DFT results

DFT (r2SCAN) run on BiHgLiMg in F-43m, no. 216 finished: enthalpy of formation = -0.3 eV per atom